Relaxed structures from a DFT study of Ga on Si's site near the interface of SiO2 on the polar faces of Al0.25Ga0.75N

They can include metastable forms and reference structures, such as a clean host or a free molecule. Learned potentials proposed many of the starting structures, and made any amorphous part.

A periodic cell (Al40Ga119H12N150O146Si65, charge -1), relaxed in HSE06:
532
Lattice="11.0371 11.4701 0 -11.9201 11.4701 0 0.8757 -0.6175 24.9292" pbc="T T T"
N -2.99 7.174 0.466
N -9.156 8.853 0.46
N -3.316 18.667 0.528
N 4.635 10.977 0.612
N -6.846 11.1 0.6
N -2.083 4.142 0.69
N 0.163 6.436 0.704
N -6.058 7.942 0.682
N -2.488 15.595 0.67
N 5.791 16.344 0.741
N 2.866 17.175 0.707
N -0.243 17.903 0.719
N 3.275 5.742 0.819
N 5.481 7.892 0.774
N 0.621 14.813 0.821
N -5.656 16.417 0.763
N -1.107 1.122 0.949
N 1.042 3.393 0.879
N -0.678 9.537 0.886
N -3.688 10.309 0.862
N 7.802 10.294 0.88
N 1.465 11.769 0.861
N -10.029 11.9 0.889
N -1.493 12.559 0.926
N 6.781 13.347 0.872
N -4.666 13.385 0.859
N -1.135 21.038 0.871
N 3.698 14.108 0.964
N -7.76 14.187 0.974
Ga -3.456 5.401 1.24
Ga -7.368 9.323 1.218
Ga -1.177 7.698 1.253
Ga -4.256 8.5 1.307
Al -10.402 10.077 1.297
Ga 6.339 11.52 1.349
Ga 3.328 12.237 1.334
Ga -8.164 12.347 1.33
Ga -0.734 16.141 1.323
Ga -3.841 16.877 1.255
Ga 1.509 18.499 1.269
Ga -1.564 19.183 1.282
Ga -0.33 4.694 1.353
Al 5.029 6.199 1.442
Ga 7.237 8.48 1.35
Ga 4.177 9.235 1.363
Al -1.966 10.82 1.445
Ga -5.108 11.567 1.356
Al 0.213 13.062 1.447
Ga -2.856 13.835 1.395
Ga 8.561 13.848 1.418
Ga 2.371 15.415 1.413
Al 4.585 17.64 1.364
Al 0.59 1.657 1.478
Ga 2.799 3.975 1.461
Ga 1.879 6.986 1.476
N 2.367 8.777 1.483
Al 1.071 10.017 1.488
Al 9.495 10.842 1.46
Ga 5.466 14.616 1.5
Ga -5.973 14.675 1.478
N -3.444 5.445 3.235
N -1.207 7.711 3.238
N -7.358 9.234 3.221
N -3.854 16.914 3.245
N -1.603 19.189 3.246
N 0.681 21.458 3.214
N 0.631 1.643 3.339
N -0.32 4.675 3.299
N 5.017 6.204 3.342
N -4.317 8.48 3.257
N 7.213 8.466 3.303
N -2.051 10.791 3.319
N 9.463 10.789 3.331
N -5.141 11.566 3.303
N 6.359 11.562 3.313
N -8.183 12.328 3.299
N 3.296 12.307 3.314
N 0.208 13.122 3.314
N -2.919 13.865 3.34
N -0.727 16.159 3.273
N 4.574 17.688 3.268
N 1.555 18.485 3.257
N 2.824 3.974 3.393
N 1.932 6.892 3.442
N 4.245 9.242 3.387
N 1.004 10.067 3.383
N 8.537 13.87 3.359
N -5.983 14.679 3.402
N 5.476 14.67 3.414
N 2.382 15.465 3.35
Al 2.401 8.758 3.635
Ga -2.091 4.202 3.929
Ga -2.968 7.215 3.898
Al -6.049 7.986 3.86
Al 5.476 7.973 3.938
Ga -0.733 9.5 3.928
Ga -3.822 10.274 3.914
Ga 7.672 10.268 3.929
Ga -6.895 11.025 3.918
Ga -9.959 11.805 3.885
Ga 1.515 11.821 3.945
Ga -1.572 12.582 3.922
Ga 9.887 12.591 3.938
Ga 3.69 14.111 3.944
Ga 0.604 14.905 3.938
Ga -2.502 15.67 3.917
Al -5.576 16.442 3.934
Al 5.883 16.44 3.913
Al 2.836 17.214 3.902
Ga -0.246 17.942 3.88
Ga -3.367 18.682 3.914
Al 1.96 20.23 3.883
Ga -1.116 20.974 3.879
Ga 1.036 3.438 3.959
Al 3.276 5.717 3.986
Ga 0.136 6.454 3.951
Ga 4.61 11.024 3.973
Ga -4.688 13.348 3.96
Ga 6.776 13.336 3.972
Ga -7.77 14.125 3.951
N -6.06 8.024 5.774
N 5.455 8 5.838
N 2.414 8.734 5.796
N -9.973 11.812 5.832
N -5.567 16.431 5.831
N 5.888 16.441 5.812
N 2.801 17.224 5.808
N 1.973 20.208 5.813
N -1.131 20.982 5.826
N 1 3.442 5.892
N -2.038 4.21 5.879
N 3.261 5.731 5.875
N 0.162 6.439 5.909
N -2.963 7.24 5.853
N -0.728 9.502 5.862
N -3.856 10.307 5.875
N 7.636 10.307 5.892
N -6.873 11.007 5.886
N 4.616 11.025 5.932
N 1.508 11.831 5.877
N -1.589 12.579 5.862
N 9.884 12.582 5.874
N -4.714 13.307 5.9
N 6.758 13.309 5.912
N -7.788 14.114 5.896
N 3.681 14.122 5.889
N 0.564 14.915 5.873
N -2.459 15.679 5.868
N -0.237 17.916 5.855
N -3.37 18.707 5.867
Al 1.938 6.995 6.39
Al 4.139 9.242 6.414
Al -7.327 9.252 6.444
Ga 1.078 10.008 6.412
Ga 2.347 15.427 6.45
Al 1.5 18.449 6.42
Ga 0.621 1.623 6.474
Ga 2.789 3.946 6.474
Al -0.298 4.686 6.474
Ga -3.399 5.459 6.517
Ga 5.036 6.232 6.527
Ga -1.188 7.736 6.484
Ga -4.303 8.506 6.493
Ga 7.198 8.501 6.516
Ga -2.049 10.783 6.459
Ga 9.44 10.78 6.452
Al -5.147 11.557 6.478
Al 6.337 11.557 6.499
Ga -8.21 12.311 6.478
Ga 3.271 12.315 6.498
Ga 0.18 13.097 6.483
Ga -2.923 13.865 6.45
Ga 8.543 13.866 6.46
Ga -6.007 14.653 6.493
Ga 5.461 14.656 6.484
Al -0.722 16.163 6.453
Ga -3.819 16.926 6.523
Ga 4.577 17.715 6.493
Ga -1.596 19.209 6.463
Ga 0.627 21.502 6.454
N 1.932 6.95 8.321
N -0.73 16.136 8.34
N 1.497 18.431 8.327
N 0.651 1.576 8.419
N 2.812 3.906 8.408
N -0.297 4.653 8.354
N -1.211 7.766 8.425
N -7.294 9.229 8.36
N 4.192 9.227 8.352
N -10.405 10.09 8.422
N 1.063 10.092 8.402
N -2.044 10.773 8.394
N 9.448 10.767 8.39
N -5.155 11.579 8.375
N 6.332 11.579 8.394
N -8.244 12.352 8.438
N 0.204 13.055 8.425
N -2.937 13.858 8.372
N 8.539 13.854 8.38
N 5.426 14.7 8.442
N 2.371 15.391 8.388
N -1.631 19.237 8.412
N -3.443 5.441 8.472
N -6.413 6.246 8.491
N 5.076 6.237 8.516
N -4.345 8.481 8.46
N 7.152 8.479 8.479
N 3.235 12.357 8.454
N -6.048 14.697 8.45
N -3.874 16.91 8.479
Ga 0.121 6.459 8.921
Ga 2.387 8.761 8.865
Al -7.796 14.145 8.943
Al 3.678 14.149 8.934
Ga -0.316 17.929 8.938
Ga 1.949 20.23 8.908
Ga 1.034 3.386 9.045
Ga -2.064 4.163 9.023
Ga 3.284 5.682 9.017
Ga -3.82 10.281 8.997
Ga 7.667 10.282 9.002
Ga -6.909 11.037 9.01
Ga 4.568 11.028 9.003
Al -9.965 11.838 9.032
Al 1.506 11.829 9.022
Ga -1.611 12.574 8.973
Ga 9.87 12.573 8.969
Ga -4.704 13.379 9.015
Ga 6.769 13.382 9.02
Ga 0.596 14.861 9.039
Ga -2.497 15.634 9.021
Ga 2.843 17.152 9.025
Ga -2.968 7.237 9.106
Al -6.052 8.005 9.146
Al 5.429 8.006 9.14
Ga -0.696 9.537 9.057
Al -5.591 16.42 9.148
Al 5.88 16.422 9.133
Ga -3.395 18.705 9.109
Ga -1.139 21.004 9.068
N 0.156 6.487 10.849
N 2.363 8.686 10.799
N -7.83 14.191 10.783
N 3.641 14.197 10.772
N 1.92 20.16 10.849
N -2.047 4.108 10.934
N -3.787 10.291 10.915
N 7.697 10.295 10.919
N -1.623 12.588 10.875
N 9.856 12.59 10.874
N -2.483 15.577 10.935
N -0.281 17.956 10.864
N 0.991 3.309 10.993
N 3.209 5.723 11.009
N -2.949 7.242 11.044
N -6.945 11.02 10.999
N 4.528 11.017 11.005
N 1.533 11.846 10.979
N -9.939 11.855 10.985
N -4.659 13.385 10.962
N 6.812 13.388 10.967
N 0.552 14.779 10.987
N 2.766 17.193 11.009
N -3.378 18.71 11.05
Al 1.88 6.956 11.116
N -6.135 8.079 11.138
N 5.348 8.08 11.134
N -0.654 9.577 11.061
N -5.604 16.405 11.114
N 5.868 16.406 11.096
N -1.096 21.047 11.07
Al 1.439 18.422 11.16
Ga -8.131 12.454 11.44
Ga 3.335 12.454 11.418
Ga -0.281 4.682 11.52
Ga -10.309 10.047 11.533
Ga 1.176 10.027 11.535
Ga -2.044 10.829 11.523
Ga 9.433 10.835 11.525
Ga -5.126 11.587 11.505
Ga 6.346 11.586 11.504
Al 0.104 13.005 11.548
Al -2.897 13.839 11.547
Al 8.577 13.842 11.547
Ga -0.72 16.142 11.528
Al 0.543 1.541 11.553
Ga 2.751 3.898 11.645
Al 3.934 9.32 11.619
Ga -6.09 14.553 11.578
Ga 5.378 14.556 11.573
Ga 2.309 15.361 11.649
Ga -3.322 5.41 11.66
Ga -1.143 7.737 11.72
Ga -4.26 8.542 11.679
Ga 7.22 8.543 11.672
Al -7.53 9.335 11.653
Ga -3.756 16.878 11.671
Ga -1.585 19.205 11.739
Ga 4.969 6.228 11.802
Ga 4.529 17.69 11.799
O -6.782 13.507 13.041
O 4.658 13.527 13.033
O 2.638 9.649 13.059
O -8.737 9.727 13.106
O 0.227 0.939 13.165
H 2.808 3.806 13.169
O -0.113 5.19 13.25
H -0.945 7.863 13.238
O -0.213 12.428 13.167
O -2.614 13.611 13.24
O 8.874 13.613 13.238
H 2.364 15.271 13.173
O -5.008 11.39 13.274
O 6.493 11.404 13.271
O -0.552 16.625 13.264
H -1.369 19.324 13.257
O -2.801 5.271 13.379
O -3.959 8.922 13.447
O 7.538 8.923 13.436
O -3.236 16.739 13.393
O 4.957 6.151 13.641
O 4.508 17.549 13.631
O -2.41 11.052 13.713
O 9.072 11.054 13.75
Si -1.629 12.557 13.943
Si 9.853 12.561 13.949
Si -3.99 10.417 14.019
Si 7.491 10.413 14.021
Si -1.411 5.282 14.182
Si -1.848 16.712 14.2
Si -6.696 13.776 14.645
Si 4.78 13.819 14.629
Si -8.465 9.29 14.692
Si 2.945 9.331 14.667
O 2.816 19.179 14.694
O 3.317 7.782 14.82
O 4.265 10.23 14.831
O -5.541 14.921 14.845
O 5.928 14.981 14.764
Si 4.159 6.408 15.015
O -7.095 10.056 14.994
Si 3.68 17.834 14.981
O -8.188 14.204 15.101
O -1.304 4.051 15.217
O 3.015 5.265 15.243
O -1.426 6.602 15.161
O 3.303 14.206 15.169
O -1.759 15.471 15.226
O -1.835 18.013 15.202
O 2.541 16.702 15.252
O -0.833 1.499 15.471
O -4.556 10.498 15.543
O 6.858 10.453 15.522
O 5.258 12.578 15.525
O -1.296 12.932 15.478
O -6.306 12.512 15.558
O 1.169 3.277 15.67
O 1.726 9.626 15.695
O 0.718 14.695 15.684
Si 2.709 3.772 15.789
O -9.632 9.584 15.775
Si 5.337 10.995 15.766
Si 2.244 15.223 15.838
O -3.757 5.634 15.894
Si -6.088 10.952 15.877
Si -0.396 2.993 15.988
Si -0.848 14.418 16.005
O -4.164 17.047 15.951
Si -4.791 15.539 16.145
Si 6.678 15.587 16.067
Si -2.569 6.712 16.279
Si -2.982 18.137 16.315
O 5.083 6.544 16.383
O -6.457 6.563 16.356
O -2.931 8.292 16.524
O 8.601 8.262 16.506
O -0.748 9.808 16.543
O -1.032 21.1 16.617
O 7.714 14.527 16.708
O -3.765 14.47 16.789
Si 0.772 9.442 17.011
Si 0.5 20.867 17.118
O 4.812 10.664 17.242
O 5.497 15.739 17.171
O 3.043 3.768 17.349
Si 9.439 9.394 17.32
Si -2.137 9.466 17.327
O -5.959 15.725 17.254
O -6.521 10.652 17.398
O 2.505 15.272 17.412
O -0.839 3.094 17.555
O 0.742 7.912 17.615
O 8.604 10.766 17.569
O -1.27 14.53 17.576
Si 5.592 5.752 17.74
O -2.038 6.213 17.725
O -3.041 10.771 17.67
Si 5.131 17.226 17.684
O -2.465 17.692 17.784
O 0.649 19.414 17.863
Si -2.396 3 18.044
O 1.275 10.514 18.143
Si -2.812 14.444 18.111
O -10.097 10.542 18.195
O -4.581 6.291 18.5
O 6.916 6.265 18.589
Si 3.053 4.645 18.681
O 1.717 5.564 18.719
O 4.342 5.634 18.756
O -1.652 8.985 18.8
Si 4.901 11.105 18.783
O 8.456 13.082 18.822
Si 2.668 16.079 18.779
O 3.944 17.081 18.758
O -2.108 20.39 18.825
Si -3.065 5.799 18.906
Si -6.579 11.163 18.927
Si 8.006 11.545 18.882
O -2.972 13.076 18.93
O -2.89 4.188 19.044
Si 1.208 7.085 18.956
O 6.429 11.478 19.034
Si -3.511 11.569 19.021
O 1.389 17.048 19
Si -3.468 17.261 18.981
O 4.034 12.446 19.054
O -7.523 12.481 19.055
O -3.293 15.65 19.093
Si 0.977 18.592 19.246
O -5.084 11.616 19.266
O 2.512 7.933 19.365
O 4.418 9.793 19.603
Si -10.32 11.108 19.707
Si 1.157 11.09 19.672
O 3.196 3.496 19.8
O 2.892 14.899 19.85
O 1.981 1.195 19.872
O -7.054 9.906 19.855
O 1.64 12.614 19.899
O 2.226 19.354 19.935
Si -8.487 13.383 20.018
O 0.064 6.934 20.124
Si 9.871 9.869 20.145
O -0.367 10.93 20.148
O 11.105 10.895 20.117
Si 3.108 13.313 20.078
Si -1.577 9.871 20.161
O 8.575 10.806 20.206
O -2.588 6.523 20.258
Si 3.175 9.051 20.302
O -2.9 10.771 20.293
O -2.934 17.94 20.348
O -0.294 18.498 20.259
O 2.068 10.176 20.642
Si -8.241 9.186 20.7
O -9.429 10.283 20.772
Si -1.289 7.144 21.005
Si -1.676 18.668 21.069
O -1.43 8.733 21.277
O -1.947 20.247 21.305
O 3.844 13.275 21.51
O -7.806 13.359 21.467
O 3.497 8.262 21.652
O 5.379 11.178 22.061
O -7.854 8.736 22.213
O -5.961 11.579 22.217
O -1.412 6.476 22.512
Si 4.813 12.566 22.587
Si -6.811 12.869 22.615
O -1.605 18.099 22.613
O 5.857 8.514 22.897
O 1.352 7.257 22.999
Si 2.763 8.028 23.053
O -5.404 8.721 23.208
O 4.921 15.718 23.194
O -0.028 4.253 23.276
O 1.231 11.816 23.34
O -1.347 13.339 23.332
O 5.971 13.422 23.336
O -5.973 14.059 23.312
O -3.164 15.117 23.331
O -0.508 15.84 23.292
O 2.315 16.184 23.343
O 1.174 18.792 23.254
O -1.307 1.894 23.403
O -2.714 4.104 23.393
O 2.76 4.637 23.41
O 5.482 5.305 23.382
O -4.112 6.29 23.372
O -4.13 17.47 23.354
O 1.512 0.858 23.525
Ga 5.958 10.186 23.469
Ga -5.449 10.482 23.543
O 4.216 18.125 23.543
Si -2.543 6.75 23.647
O -2.807 8.332 23.554
O 8.608 8.3 23.592
O 10.29 10.32 23.647
O 7.679 10.816 23.613
O -3.677 10.929 23.607
Si 2.298 19.87 23.56
Ga 1.154 5.552 23.664
Ga 6.287 7.066 23.745
O 2.627 9.505 23.749
O -9.446 9.877 23.703
O -1.12 10.246 23.665
O -7.831 12.181 23.743
Ga 6.556 15.175 23.714
Ga -4.882 15.579 23.71
Ga 0.753 17.062 23.685
Si -2.775 18.257 23.723
Si -1.292 3.443 23.806
Si -5.342 7.288 23.834
O 3.76 12.029 23.77
Si -1.658 14.837 23.772
Si 3.767 16.572 23.834
Ga -0.229 0.565 23.904
O 3.74 7.034 23.922
Ga -0.478 11.914 23.881
Si 3.995 5.412 24.02
Si -2.61 9.838 24.03
Si 8.825 9.825 24.046
Si 2.46 11.106 24.034
Si -9.216 11.433 24.065
H 1.544 14.212 24.728
H 1.956 2.771 24.785
H 0.19 9.004 24.795
H 7.612 12.699 24.778
H -3.785 12.756 24.766
H -0.317 20.507 24.781
H 4.663 13.503 24.879
H -6.793 13.671 24.89
